First-principles data

With HSE06, we obtain for the (11-20) surface of CdHg2ZnS4 (space group P3m1) (8.1 Å film) a theoretical bandgap energy of 2.22 eV.
With r2SCAN+rVV10, we obtain for a (110)-oriented MnRh2Al surface (space group Fm-3m) (4.2 Å film) a density of states within about 0.2 eV of the Fermi energy of 0.690 states/eV per atom and a highest spin moment of any atom of 4.142 μ_B.
Calculations on a neutral Au vacancy (V(Au)) in Rb3K2AuBi2 (space group R-3m) (32-atom cell, from the pure elements) with AM05 (remark: doubtful: it includes the strain energy of another functional's geometry) yield an E_f of 1.28 eV.
With r²SCAN, we obtain for the (0001) surface of WMoRu6 (space group P-3m1) (8.6 Å film) a work function Φ of 4.72 eV.